Simulation summary

## (-111) HfF4, reaction HfCl2* + F* + SiCl4(g) → HfCl3* + SiFCl3(g) at a top Hf atom (originally bonded to 6 F), 1.78 nm² surface cell
rev-vdW-DF2//r2SCAN+rVV10 results
remark: not checked against measurements; a state may be metastable
reaction energy for uptake of the ligand: 0.03 eV

## CH3C(CH3)NH* on Al-terminated NiAl(100)
detailed balance with unit sticking on RPBE//rev-vdW-DF2 results
remark: the same calculation in rev-vdW-DF2 missed its lab check on binding energies
log10 of the thermal desorption rate constant k_des in s⁻¹ at 200 °C: 3.8
log10 of the thermal desorption rate constant k_des in s⁻¹ at 300 °C: 6.4
log10 of the thermal desorption rate constant k_des in s⁻¹ at 400 °C: 8.2

## a-InGaZnO (In:Ga:Zn = 2:3:1), O atom (bonded to 1 In and 2 Ga at 1.83 to 2.11 Å), non-defective cell, melt-quench realization 4
LAK on r2SCAN geometries results
remark: such values missed their lab check; a learned potential made the glass
¹⁷O quadrupole coupling C_Q (eQV_zz/h): 6.26 MHz

## amorphous Si2N2O with 1.7 NH2, 3.4 OH and 3.4 NH per nm², surface N atom (bonded to 3 H and Si; donating an H bond to Cl, donating an H bond to N; 0.5 Å below the adsorbate-free surface's top heavy atom) beside intact adsorbed BCl3, coverage 0.85 per nm²
HSE06 ΔSCF on r2SCAN+rVV10 geometries results
remark: its lab check passed, but had no case like this; one small patch, and a learned potential made the glass; the surface is metastable, as it has a lower form; a bond of the surface opens
binding energy E_b of the nitrogen 1s level with respect to the vacuum level of the surface without adsorbates (calibrated to one measured line): 406.36 eV
ΔE_B(N 1s) relative to the substrate line: 4.10 eV

## ZnO [P63mc], Zn vacancy at the perfect basal screw dislocation, Burgers vector 1/3⟨11-20⟩, line along ⟨11-20⟩, core structure: shuffle set, in the middle of a six-membered ring, one defect per 12.9 Å of line
HSE06 on r2SCAN geometries results
remark: not checked against measurements
thermodynamically stable defect charge state at the core, midgap Fermi level: -2 e
equilibrium charge state q in the bulk for E_F = E_VBM + E_g/2: -2 e
ε(0/-1) − E_VBM,bulk at the core: 0.77 eV
ε(-1/-2) − E_VBM,bulk at the core: 0.95 eV
bulk defect level (0/-1) above E_v: 0.58 eV
bulk defect level (-1/-2) above E_v: 0.91 eV

## (110) ZnF2, top Zn atom (originally bonded to 5 F) carrying 1 en (en = ethylenediamine), 1.65 nm² surface cell
r2SCAN+rVV10 results
Bader net atomic charge (NAC) of Zn: 1.47 e
Q_Bader(ligands, total): 0.31 e
Δz(Zn), outward positive: 0.11 Å
shortest Zn–surface bond length: 2.01 Å
number of remaining Zn–surface bonds: 5

## a Ge vacancy near the interface of SiO2 on relaxed Si0.25Ge0.75(001), 6.1 Å into the Si0.25Ge0.75 from interface 2, at a site bonded to 3 Ge + 1 Si, Fermi level at the VBM of Si0.25Ge0.75, against Ge
r2SCAN results
remark: one site in one model; a nearby site is lower; a lower state of another sort isn't counted; not checked against measurements
formation energy (q = -2): 3.78 eV

## tetragonal tin(II) oxide, Mo at the Sn position (Mo_Sn)
HSE06 results
remark: an unsure finite-size correction; less sure for a partly filled d or f shell; this method missed its lab check
transition level ε(+1/0) measured from the VBM: 0.12 eV
transition level ε(+1/0) measured down from the CBM: 0.21 eV